DFT results

When the gas-phase ion-pair formation e⁻ + P(NEtMe)2(OH) → P(NEtMe)2⁺ + OH⁻ + e⁻ is calculated with ωB97M-V//ωB97X-D3(BJ) (remark: not checked against measurements), the 0 K thermochemical limit for the reaction is 7.77 eV.

When the recoil ejection of ZnCl from the surface of bare a-InGaZnO4 modified by 2:1 Cl-for-O replacement (0.9/nm²) (12.04 eV recoil along the outward surface normal applied to ZnCl as a unit, bridging ligands included, 2 Zn-O, 1 Zn-Cl and 1 Cl-Zn surface bonds, Zn 1.37 Å beneath the topmost atom, 1.16 nm² supercell, T = 0 K, single MD trajectory) is calculated with r2SCAN molecular dynamics (remark: a learned potential made the glass), the spin magnetic moment within the atom-centered spheres of the ZnCl at 92.63 fs into the trajectory is 0.00 Bohr magnetons, the spin magnetic moment within the atom-centered spheres of the ZnCl at 113.88 fs into the trajectory is 0.00 Bohr magnetons, the spin magnetic moment within the atom-centered spheres of the ZnCl at 138.23 fs into the trajectory is 0.22 Bohr magnetons and the spin magnetic moment within the atom-centered spheres of the ZnCl at 167.68 fs into the trajectory is 0.35 Bohr magnetons.

We ran r2SCAN+rVV10 on the band of the torsion of SiH bonded to Si (mixed with the bend of H bonded to two Si; one mode per cell) at the reacting site after the step SiH3* → SiH* + H2(g) (at two bonded surface atoms (Si-SiH3 and Si-H)) on H-terminated Si(110) (apart from the reaction site) (lateral cell size 1.3 nm²) (remark: not checked against measurements; the product may have lower forms) and found that its IR intensity per cell with the field normal to the surface is 1.3 km/mol.

When F migration toward the interior of CoSi2 at its Co/Si-terminated (110) facet (most weakly bound atom of a 4.9 atoms/nm² F adlayer (4 per cell), the rest remaining adsorbed, from its most stable subsurface site within 2.15 Å of the surface to its most stable site at a depth of 2.15–4.3 Å) is calculated with rev-vdW-DF2 (remark: not checked against measurements; metastable, as a structure with a displaced host atom lies over 1 eV lower), the effective barrier for the overall process, ZPE not included is 0.47 eV, the barrier zero-point correction ΔZPE is -0.04 eV and the pre-exponential factor at 300 °C is 1.1e+13 s⁻¹.